Task: estimate the RPBE result for a 2-atom Mn cluster on bare CoSi2(111), ending in a Si-Co-Si trilayer (lowest form found, unreacted with the surface) (remark: the same calculation in r2SCAN+rVV10 missed its lab check).
Answer: Eb/n relative to isolated adatoms (positive = attractive) -0.66 eV, adatom detachment energy (one atom, final state an isolated adatom) -1.32 eV and average energy per atom needed to remove all atoms of the cluster from the surface to vacuum as free atoms 3.27 eV

Task: estimate the harmonic transition-state theory on r²SCAN+rVV10//rev-vdW-DF2 result for CH3CH2I* dissociation to CH2CH2I* and H* on the PhEt-covered Ru(0001) surface (1.3 PhEt/nm²) (1.59 nm² cell, PhEt: ethylbenzene) (remark: the same calculation in rev-vdW-DF2 missed its lab check on clean surfaces' barriers; may be too fast, as any rise to the separated fragments isn't counted; a reactant or product has no intact minimum; further bonds break past the saddle).
Answer: log10 kf(200 °C) in s⁻¹ 12.1, log10 kf(300 °C) in s⁻¹ 12.2 and log10 kf(400 °C) in s⁻¹ 12.4

Q: What does r²SCAN+rVV10 on rescaled r²SCAN geometries give for P bound to the Ni vacancy in Ni2Si (Pnma) (most stable inequivalent Ni site, 8 Ni neighbours around P, a single Si moved off its own site onto an Ni site, including the vacancy formation energy, gaseous P2 as P source, Ni removed to elemental Ni) (remark: not checked against measurements)?
A: The E_sol (no ZPE) is 0.89 eV and the energy of solution corrected for zero-point vibrations using r2SCAN frequencies is 0.93 eV.

Q: What does r²SCAN+rVV10 give for a C atom (bonded to H and 2 C; one of 5 alike) of intact adsorbed aniline on fluorinated ZnO(10-10) (wurtzite) with F at 11.9 per nm² (surface coverage 0.75 nm⁻²) (remark: the surface is metastable, as it has a lower form; a bond of the surface opens)?
A: The C–H bond length is 1.08 Å, the bond distance R(C–C) is 1.39 Å and the height z (z = 0 at the top heavy atom of the adsorbate-free surface) is 1.7 Å.

Q: What does PBEsol ΔSCF on r²SCAN+rVV10 geometries give for a C atom (in a molecule with no bond to the surface; bonded to 2 H and 2 C; one of 2 alike) of intact adsorbed tricarbonyl(1,3-cyclohexadiene)ruthenium on hydroxylated α-Al2O3(0001), with 15.3 bridging OH per nm² (coverage 0.73 per nm²) (remark: not checked against measurements)?
A: The core-level C 1s binding-energy shift (relative to C bonded to 2 H and 2 C in gaseous Ru(chd)(CO)3) is -0.82 eV.

Task: estimate the RPBE on rescaled r²SCAN geometries result for interstitial Br in RhSi (Pnma) (Br takes a site of Si and pushes that atom out, under 1 bar each of HBr and H2, if no compound forms) (remark: not checked against measurements; the lowest interstitial has a host atom off its site, which may take a high barrier to reach; the small cell strains the interstitial, raising its energy).
Answer: log10 of the bromine solubility (atoms per host atom) at 100 °C -89.5, log10 of the bromine solubility (atoms per host atom) at 400 °C -51.8 and log10 of the bromine solubility (atoms per host atom) at 800 °C -34.2

Q: What does HSE give for Sn on Hf's site next to Ti on Hf's site in monoclinic HfO2 (P21/c) (charge +1, spin 1/2, about C1 symmetry, nucleus: O with 1 Ti at 2.06 Å, 1 Hf at 2.23 Å and 1 Sn at 2.27 Å, with the most spin)?
A: The ¹⁷O A_iso is -48.0 MHz, the electron–nuclear dipolar coupling constant T for ¹⁷O (A∥ = A_iso + 2T) is -123 MHz, the ¹⁷O quadrupolar coupling constant CQ is -13.6 MHz, the EFG asymmetry parameter η is 0.22, the Voronoi spin population of the atom is 0.836 electrons and the local s-channel spin population (PAW-sphere projection) is 0.012 electrons.

Q: What does LAK on r²SCAN geometries give for an O atom (bonded to 4 Zn; 3.53 Å from the defect) at an O vacancy (charge +2; the missing O was bonded to 4 Zn; nearest metals Zn at 1.9 Å, Zn at 2.0 Å, Zn at 2.2 Å, Zn at 2.5 Å and Zn at 3.4 Å) in amorphous In-Ga-Zn oxide (In:Ga:Zn = 1:1:4) (remark: such values missed their lab check; a learned potential made the glass; includes a lasting rearrangement of the glass)?
A: The ¹⁷O C_Q is 2.47 MHz.

Q: What does PBEsol + harmonic transition-state theory on rescaled r²SCAN geometries and vibrations give for diffusion of interstitial boron in Pd2Si (P-62m) (direction of maximum diffusivity, only weakly anisotropic) (remark: not checked against measurements)?
A: The base-10 logarithm of the diffusivity D (m²/s) at 100 °C is -24.1, the base-10 logarithm of the diffusivity D (m²/s) at 400 °C is -16.3, the base-10 logarithm of the diffusivity D (m²/s) at 800 °C is -12.6, the diffusion Ea (local Arrhenius slope, 400 °C) is 1.30 eV and the log₁₀[D₀/(m² s⁻¹)] at 400 °C is -6.5.

Q: What does transition-state theory on ωB97M(2)//PBE0-D3(BJ) give for the gas-phase reaction Ga(Me-amd)3 + H2O → Ga(OH)(Me-amd)2 + HMe-amd (Me-amd: N,N'-dimethylacetamidinato) (remark: not checked against measurements; the saddle lies below the separated products; the reactants first form a complex; the barrier from the reactants' complex may be much higher)?
A: The log10 of the effective first-order rate constant in s⁻¹ for 100 Pa of coreactant at 200 °C is 5.5, the log10 of the effective first-order rate constant in s⁻¹ for 100 Pa of coreactant at 300 °C is 4.7 and the log10 of the effective first-order rate constant in s⁻¹ for 100 Pa of coreactant at 400 °C is 4.2.

Task: estimate the HSE06-D3(BJ)//r²SCAN+rVV10 with a CCSD(T) cluster correction result for the etch step (*Ge)SiH2Cl + H2O(g) → *GeH + SiH2Cl(OH)(g) (H2O breaking the last Si-Ge back bond) on (111) surface of germanium with every outermost atom terminated by a single hydrogen atom (simulation cell of 1.25 nm²) (remark: not checked against measurements).
Answer: E_ads = E(surface + reactant) − E(surface) − E(reactant) -0.16 eV, energy of the separated products relative to the separated reactants -0.46 eV, energy of the adsorbed products relative to the separated reactants -0.75 eV and energy required to desorb the volatile reaction product 0.29 eV

Task: estimate the harmonic transition-state theory on optB88-vdW//rev-vdW-DF2 result for MoOF4* dissociation to MoOF3* + F* on F/Mo(110) with an initial coverage of 10.7 F atoms/nm² (in-plane cell area 1.12 nm²) (remark: the same calculation in rev-vdW-DF2 missed its lab check on clean surfaces' barriers; the layer has a lower arrangement that the search missed; the layer rearranges into a higher form than its reference, and a lower one may exist; may be too fast, as any rise to the separated fragments isn't counted).
Answer: log10 of the reactive sticking coefficient at 300 °C, neglecting site blocking by the layer 0.0